First-principles data

Q: What does SevenNet-l3i5 (machine-learned potential) give for trigonal Ga₃NPAs [P3m1, #156] (remark: without LO-TO splitting)?
A: The highest zone-center phonon frequency is 469 cm-1.

Task: estimate the PBE result for tetragonal Zr₂OsCu [P4/mmm, #123] (remark: without LO-TO splitting).
Answer: highest zone-center phonon frequency 239 cm-1